NbN (space group Fm-3m), in tension along [100], other stresses relaxed by RPBE (remark: not checked against measurements; in r2SCAN the structure is unstable, or nearly so, even before it's strained; earlier instabilities weren't tested) => nominal tensile strain at the stress maximum 12.5 %
MgO (space group Fm-3m), in tension along [100], other stresses relaxed by DFT-PBEsol (remark: not checked against measurements; in r2SCAN an instability sets in before the peak) => nominal tensile strain at the stress maximum 17.5 %